Q: What does r2SCAN+rVV10//rev-vdW-DF2 give for the reaction Co(CO)4* → Co(CO)3* + CO* on Si-terminated CoSi2(111) precovered with 2.7 N(CH3)2 per nm² (1.12 nm² cell) (remark: the same calculation in rev-vdW-DF2 missed its lab check on clean surfaces' barriers)?
A: The Ea from the adsorbed reactant is 0.37 eV and the ETS relative to the gas-phase reactant is -1.75 eV.

Task: estimate the optB88-vdW//rev-vdW-DF2 result for Ir(CH2CHCH2)3* → Ir(CH2CHCH2)2(CH2CHCH)* + H* on Ir(211) already carrying 7.7 × 10¹⁴ O adatoms/cm² (slab cell with a surface area of 1.82 nm²) (remark: the same calculation in rev-vdW-DF2 missed its lab check on clean surfaces' barriers).
Answer: Ea from the adsorbed reactant 1.08 eV and ETS relative to the gas-phase reactant -1.30 eV

Task: estimate the r2SCAN+rVV10//rev-vdW-DF2 result for the reaction Ni(EtCp)2* → Ni(EtCp)* + (EtCp)* on Al/Ni-terminated NiAl(110) precovered with 21.9 Ni per nm² (slab cell with a surface area of 1.64 nm²) (remark: the same calculation in rev-vdW-DF2 missed its lab check on clean surfaces' barriers; may include the slab's own magnetism; the program warned about an electronic state; the path may rise further; only an estimate, as no saddle converged).
Answer: Ea from the adsorbed reactant 0.87 eV and ETS relative to the gas-phase reactant -1.31 eV

Task: estimate the optB88-vdW//rev-vdW-DF2 result for the reaction AlH2(CH3)* → AlH(CH3)* + H* on Al/Cu-terminated η2-CuAl(001) (axes b < c < a) (remark: the same calculation in rev-vdW-DF2 missed its lab check).
Answer: Ea from the adsorbed reactant 0.66 eV and ETS relative to the gas-phase reactant -1.57 eV